Q: What does rev-vdW-DF2 give for the reaction Rh(acac)(CO)2* → Rh(acac)(CO)* + CO* on Rh(211) precovered with 1.7 acac per nm² (1.78 nm² cell, acac: acetylacetonate) (remark: this method missed its lab check on clean surfaces' barriers; it binds differently on the clean surface)?
A: The energy of the transition state less that on the clean surface, both relative to the gas is 1.43 eV.

Q: What does HSE06 give for Ir_In in cubic indium sesquioxide (charge +1, spin 1/2, on the In site with 6 O at a mean 2.18 Å, about Ci symmetry, nucleus: O with 1 Ir at 2.01 Å and 3 In at 2.21 to 2.29 Å, 2.01 Å from the atom with the most spin, mean of 2 alike)?
A: The principal ¹⁷O hyperfine value (smallest in size) is 3.70 MHz, the principal ¹⁷O hyperfine value (middle in size) is 6.34 MHz, the principal ¹⁷O hyperfine value (largest in size) is -16.9 MHz and the core-polarization part of the isotropic ¹⁷O hyperfine coupling is 4.24 MHz.

Q: What does rev-vdW-DF2 give for the band of the twist of CH2 bonded to two C (mixed with the twist of CH2 bonded to C and Si; one mode per cell) at the reacting site after the step Si-H* + Si(nPr)Cl3 → Si-Si(nPr)Cl2* + HCl on dimerized Si(100) slab (2×1 reconstruction, one terminal H per dimer atom) (simulation cell of 1.2 nm²) (remark: not checked against measurements; the product may have lower forms)?
A: The infrared intensity (per cell, field normal to the surface) is 0.3 km/mol.

Task: estimate the optB88-vdW on rev-vdW-DF2 geometries result for an ordered monolayer of the phosphonic acid C18H39O3P (R-PO(OH)2 → RPO3H* + ½ H2, R = octadecyl) on pristine (110) face of NiAl (remark: this kind of calculation missed its lab check).
Answer: packing density with the lowest energy per molecule (out of 3.46 and 4.33) 4.33 molecules/nm²

Q: What does PBEsol give for the band of the antisymmetric C-H stretch of CH3 bonded to C (12 modes per cell) at the reacting site after the step O-H* + Hf(OiPr)4 → O-Hf(OiPr)3* + iPrOH on α-cristobalite SiO₂(101) slab bearing 4.9 single silanols (≡Si-OH) per square nanometer of surface (simulation cell of 1.6 nm²) (remark: such values missed their lab check in r2SCAN+rVV10; another conformer than in r2SCAN+rVV10; the product may have lower forms)?
A: The harmonic wavenumber (intensity-weighted mean) is 3032 cm-1.

Task: estimate the rev-vdW-DF2 result for the band of the antisymmetric C-F stretch of CF bonded to C and two F (the higher in wavenumber of 2 such; one mode per cell) at the reacting site after the step OH* + CF3COOH → O2CCF3* + H2O on hydroxylated m-HfO₂(1̄11) surface (OH coverage: 2.3 nm⁻² terminal, 2.3 nm⁻² bridging) (simulation cell of 1.3 nm²) (remark: such values missed their lab check in r2SCAN+rVV10; the product may have lower forms).
Answer: harmonic wavenumber 1171 cm-1

Q: What does rev-vdW-DF2 give for the band of the C-C stretch of CH bonded to two C and Pt (mixed with the bend of CH bonded to two C and Pt; the 2nd highest in wavenumber of 3 such; 2 modes per cell) at the reacting site after the step Pt(MeCp)Me3 → Pt(MeCp)Me2* + Me* on Ru(0001), with a quarter layer of O in hcp hollows (2×2) (1.0 nm² cell) (remark: the product may have lower forms)?
A: The mean length of the stretching bonds is 1.430 Å.

Q: What does HSE06 give for an O atom (bonded to 1 H at 0.96 Å, 1 Si at 1.67 Å and 1 Zr at 2.28 Å; bonded to the added H; 1.6 Å into the amorphous SiO2 from the interface) at interstitial H (charge +1; 2.0 Å into the amorphous SiO2 from the interface) in a stack of a-ZrO₂/a-SiO₂ stack (remark: one small model of the interface)?
A: The intrinsic-atomic-orbital (IAO) charge of O (ground state) is -0.79 e.

Q: What does r2SCAN+rVV10//rev-vdW-DF2 give for the decomposition of chemisorbed or physisorbed SiCl₂F₂ to surface-bound SiCl₂F and F on Co/Si-terminated CoSi₂(110) (remark: not checked against measurements)?
A: The reaction energy (each species adsorbed separately) is -0.58 eV.

Q: What does r2SCAN give for a Ga atom (bonded to 4 O at 1.80 to 1.93 Å) in a-In-Ga-O (cation ratio In:Ga = 1:2) (defect-free, melt-quenched sample 8) (remark: such values missed their lab check; a learned potential made the glass)?
A: The quadrupole coupling C_Q of ⁷¹Ga is 22.6 MHz and the field-gradient asymmetry η is 0.53.

Q: What does harmonic transition-state theory on optB88-vdW//rev-vdW-DF2 give for the reaction AlI3* → AlI2* + I* on Al-terminated θ-CuAl2(001) precovered with 2.2 acac per nm² (1.83 nm² cell, acac: acetylacetonate) (remark: the same calculation in rev-vdW-DF2 missed its lab check on clean surfaces' barriers; the layer rearranges into a higher form than its reference, and a lower one may exist; the layer has a lower arrangement that the search missed; the surface itself rearranges; may be too fast, as any rise to the separated fragments isn't counted)?
A: The log10 of the forward rate constant in s⁻¹ (200 °C) is 10.7, the log10 of the forward rate constant in s⁻¹ (300 °C) is 11.1 and the log10 of the forward rate constant in s⁻¹ (400 °C) is 11.4.

Q: What does PBE0-D3(BJ) on r2SCAN+rVV10 geometries give for the reaction Ge-Se + HF → Ge-F + H-Se of one molecule with one Ge-Se bond in amorphous GeSe (lowest found in a search over such bonds) (remark: barely checked against measurements; a learned potential made the glass; probably about 0.2 eV too low, to judge by coupled cluster on molecules; the attacked bond doesn't fully break)?
A: The transition-state energy (relative to the free gas and the empty glass) is 0.42 eV.

Task: estimate the ωB97X-D3(BJ) result for gaseous PtMe2(PMe3)⁺ (doublet, cation of: dimethyl(trimethylphosphine)platinum).
Answer: Hirshfeld charge on the Pt atom 0.39 e, least positive Hirshfeld charge on one methyl ligand 0.00 e, most positive Hirshfeld charge on one methyl ligand 0.04 e, Hirshfeld charge on the trimethylphosphine ligand 0.57 e, Hirshfeld spin population on the Pt atom 0.50 and lowest Hirshfeld spin population on one methyl ligand 0.02

Task: estimate the HSE06 on r2SCAN geometries result for an O atom (bonded to 1 In and 2 Zn; 2.86 Å from the defect) at an O vacancy (charge 0; the missing O was bonded to 1 In, 1 Ga and 2 Zn; nearest metals Zn at 1.6 Å, Zn at 1.6 Å, In at 2.0 Å, Ga at 2.3 Å and Zn at 3.3 Å) in In-Ga-Zn oxide (amorphous, 2:1:3 metal atomic ratio) (remark: such values missed their lab check; a learned potential made the glass).
Answer: quadrupole coupling C_Q of ¹⁷O 4.37 MHz

Q: What does r2SCAN give for the (Nᵢ + Hᵢ) complex in w-aluminium nitride (charge +1, C1 symmetry, local vibrational mode: the highest of 4, mainly a stretch of N-H)?
A: The anharmonic fundamental wavenumber (along this mode alone) is 2982 cm-1, the anharmonic first-overtone wavenumber is 5771 cm-1, the anharmonic fundamental wavenumber (with D in place of H) is 2212 cm-1, the anharmonic H/D wavenumber ratio is 1.348 and the anharmonic change of the wavenumber (from the harmonic one) is -6.0 %.

Q: What does PBEsol on rescaled r2SCAN geometries give for P trapped at a vacancy of Ta in TaN (P-62m) (the lowest of the inequivalent Ta sites, P next to 3 N, including the vacancy's formation, P taken from P2 gas, removed Ta referred to the pure element) (remark: not checked against measurements)?
A: The solution energy (without zero-point energy) is 2.63 eV and the solution energy (with zero-point energy from r2SCAN) is 2.68 eV.

Q: What does r2SCAN+rVV10 give for W_Ge in triclinic ordered GeSe₀.₂₅S₀.₇₅ (#2) (ordered-alloy cell, site 2i, S coordination number 3, mean interatomic distance to these S atoms 2.44 Å)?
A: The distance from the W atom to its nearest neighbour, S (charge -2) is 2.42 Å and the displacement of the W atom from the lattice site (charge -2) is 0.84 Å.

Q: What does r2SCAN+rVV10 give for EtOH adsorbed on hydroxylated α-Al2O3(1-102), with 4.1 terminal OH and 4.1 bridging OH per nm² (associative (non-dissociative) adsorption at 0.82 nm⁻²)?
A: The deformation energy of the surface is 0.49 eV, the deformation energy of the adsorbate is 0.17 eV, the interaction energy of the deformed adsorbate and surface is -2.56 eV and the nonlocal dispersion term of the adsorption energy is -0.30 eV.

Task: estimate the HSE06 on r2SCAN geometries result for an O atom (bonded to 2 In and 1 Ga at 1.85 to 2.13 Å) in In-Ga-Zn oxide (amorphous, 10:1:1 metal atomic ratio) (defect-free, melt-quenched sample 6) (remark: such values missed their lab check; a learned potential made the glass).
Answer: quadrupole coupling C_Q of ¹⁷O 5.09 MHz

Task: estimate the PBE0-D3(BJ) on r2SCAN+rVV10 geometries result for one Xe atom in vitreous GeS₂ (bottleneck geometry for a single cell: centre to nearest atom of the empty glass 2.39 Å, shortest guest–glass separation Xe···S 3.21 Å) (remark: not checked against measurements; a learned potential made the glass; the top is approximate, as no saddle converged).
Answer: barrier to permeation (highest point of the easiest path through the glass, relative to the free gas) 0.68 eV and barrier to diffusion (highest point of the easiest path through the glass, relative to the lowest site) 1.15 eV

Task: estimate the optB88-vdW//rev-vdW-DF2 result for the reaction Co(tmeda)Cl2* → Co(CH3N(CH2)CH2CH2N(CH3)CH3)Cl2* + H* on Co/Si-terminated CoSi(100) precovered with 3.8 I per nm² (1.56 nm² cell, tmeda: tetramethylethylenediamine) (remark: the same calculation in rev-vdW-DF2 missed its lab check on clean surfaces' barriers; the search may have missed a lower arrangement of the layer; any barrier to entering the layer is left out).
Answer: energy of the transition state relative to the gas-phase reactant -1.21 eV

Task: estimate the LDA on r2SCAN+rVV10 geometries result for a shorted capacitor of tetragonal (P4mm) KNbO3 (001) between V(001) electrodes (17 cation planes thick, ending in KO, bcc V strained to fit the film, started as one domain, polarity named as it started) (remark: not checked against measurements; the electrode is strained by up to 5.8%; the film split into two opposed domains, so its polarization and field are only means; sensitive to the k-mesh; carriers spilled into the film in r2SCAN+rVV10, so barriers and fields reflect a pinned band edge, not the interface; rough, as the potential in the film isn't linear).
Answer: out-of-plane electric field in the film (negative if it opposes the polarization) 0.0 MV/cm

Task: estimate the r2SCAN ΔSCF result for an O atom (of a hydroxyl; neighbours Ga at 1.92 Å (which has 4 O), In at 2.14 Å (5 O); H at 1.007 Å; 1.01 Å from the defect) at interstitial H (charge -1; as a hydroxyl; nearest metals Ga at 2.3 Å, Ga at 2.5 Å, In at 2.5 Å, In at 3.2 Å and In at 3.2 Å) in a-In-Ga-O (cation ratio In:Ga = 1:1) (remark: a learned potential made the glass; metals trap two of the electrons, and in HSE06 such forms are almost never as stable as charge +1; includes a lasting rearrangement of the glass; without the cell's charged background, about 0.2 eV higher per unit of positive charge).
Answer: core-level O 1s binding-energy shift (relative to its element's mean in the defect-free film) 0.83 eV

Task: estimate the r2SCAN result for Y_Si in zinc-blende carborundum (neutral charge state with 1 unpaired electron).
Answer: displacement of Y from the lattice site 0.16 Å

Q: What does ωB97M-V/SMD//B3LYP-D4 give for aqueous Si–C bond cleavage in the low-k SiCOH model cluster Si(OH)₂F–CH₃ by H2O with the assistance of ethylenediamine (3 additional explicit water molecules, 1 M etchant, associative mechanism) (remark: this method missed its lab check)?
A: The Gibbs energy barrier at 25 °C (largest rise from the reactants or any minimum reached first) is 132.0 kJ/mol, the log10 of the Eyring rate per bond in s⁻¹ (25 °C, 1 mol/L of etchant) is -10.3 and the log10 of the second-order Eyring rate constant per bond in L mol⁻¹ s⁻¹ (25 °C, dilute limit) is -10.3.

Q: What does r2SCAN give for a Ga atom (bonded to 4 O; 3.60 Å from the defect) at an O vacancy holding two H (charge 0; as two H on metals; the missing O was bonded to 1 In, 1 Ga and 1 Zn; nearest metals Ga at 1.7 Å, Zn at 2.1 Å, In at 2.3 Å, Ga at 3.3 Å and Ga at 3.7 Å) in In-Ga-Zn oxide (amorphous, 1:4:1 metal atomic ratio) (remark: not checked against measurements; a learned potential made the glass; with the core hole its sign may differ)?
A: The initial-state Ga 1s binding-energy shift (relative to its element's mean in the defect-free film) is 0.08 eV and the initial-state Ga 1s binding-energy shift (relative to the same atom without the defect) is 0.03 eV.

Q: What does r2SCAN+rVV10 give for the antipolar Pbca phase of Hf₀.₅Zr₀.₅O₂ with Lu substituted on 6.25% of the cation sites and 1.56% of the O sites vacant for charge compensation (lattice-matched to the polar phase's (001) plane under 0% biaxial strain, own minimum-energy orientation, cation disorder from a single Hf₁₅Zr₁₅Lu₂O₆₃ SQS)?
A: The effective coordination number of O is 3.4 and the mean bond length of O is 2.144 Å.

Task: estimate the harmonic transition-state theory on optB88-vdW//rev-vdW-DF2 result for (CH₃)₂NNH₂* → CH₃N(CH₂)NH₂* + H* on Ir(111) precovered with 7.8 Cl/nm² (A = 1.03 nm²) (remark: the same calculation in rev-vdW-DF2 missed its lab check on clean surfaces' barriers; the search may have missed a lower arrangement of the layer; may be too fast, as any rise to the separated fragments isn't counted).
Answer: log10 of the forward rate constant in s⁻¹ (200 °C) 3.9, log10 of the forward rate constant in s⁻¹ (300 °C) 5.5 and log10 of the forward rate constant in s⁻¹ (400 °C) 6.6

Task: estimate the r2SCAN-D4//rev-vdW-DF2 result for gaseous Hf2(C8H14NO2)2(OiPr)6 in the saturated vapor over solid Hf2(C8H14NO2)2(OiPr)6 (C8H14NO2 has SMILES COCCN=C(C)C=C(C)[O-]) (molecular crystal, space group P-1, 1 formula unit per primitive cell, hypothetical packing copied from the Zr analogue) (remark: the same calculation in rev-vdW-DF2 missed its lab check on differences between like compounds; melting and decomposition are ignored; this method overstates metal-organics' vapor pressures, on average over tenfold).
Answer: mole fraction (at the temperature where the vapor pressure is 1 Torr) 0.14

Task: estimate the r2SCAN on HSE06 geometries result for Mn_Hf in zircon-type hafnium(IV) silicate (charge +1, spin 2, about Cs symmetry, nucleus: Si with 4 O at 1.57 to 1.66 Å, 3.52 Å from the atom with the most spin) (remark: the ground state is unsure).
Answer: net spin on the atom (in its Voronoi cell) -0.016 electrons

Task: estimate the transition-state theory on ωB97M-V//r2SCAN+rVV10 with a CCSD(T) cluster correction result for the reaction C-H* + ZnEt2 → C-ZnEt* + C2H6 (ligand exchange on a hydrogen-ended surface) on diamond(111) covered by a monolayer of H, one per top C atom (surface supercell of 0.88 nm²) (remark: not checked against measurements).
Answer: log10 of the rate constant of crossing the barrier in s⁻¹ (from the adsorbed state, 300 °C) -11.5 and log10 of the rate constant of crossing the barrier in s⁻¹ (from the adsorbed state, 400 °C) -7.9

Q: What does r2SCAN give for V_P in zinc-blende gallium monophosphide (#216) (spin magnetic moments of 1 and 0 μB in charge states -2 and -3, respectively) (remark: one charge is never the lowest (negative U); the same atoms are lower as another defect; this method missed its lab check)?
A: The transition level above valence band (-2/-3) is 1.73 eV and the transition level below conduction band (-2/-3) is 0.11 eV.